| Compound | Space group | Theory | K<sub>0</sub> [GPa] |
|---|---|---|---|
| PtSi<sub>2</sub> | #58 | r²SCAN | 161 |
| AgBS<sub>2</sub> | #122 | r²SCAN | 99 |
| lithium carbodiimide (Li<sub>2</sub>CN<sub>2</sub>) | #139 | r2SCAN+rVV10 | 54 |
| Rb3Ge4 | Immm | r²SCAN | 22 |
| GdNb<sub>2</sub>O<sub>6</sub> | #2 | r2SCAN+rVV10 | 128 |
| BHo<sub>5</sub>Te<sub>4</sub> | #79 | r²SCAN | 62 |
| Ag<sub>2</sub>CuSr<sub>3</sub> | #62 | r2SCAN+rVV10 | 31 |
| In<sub>3</sub>Pd<sub>12</sub>Ta | #65 | r²SCAN | 172 |